Within HSE06, the (010) surface plane of monoclinic Ca1 K2 S4 Sn2 in C2/m (film thickness 6.0 Å) is found to have a valence band maximum below the vacuum level of 4.58 eV.

Within LDA, the (001) surface plane of cubic H1 Na1 in Fm-3m (film thickness 11.9 Å) is found to have a valence band maximum below the vacuum level of 4.29 eV.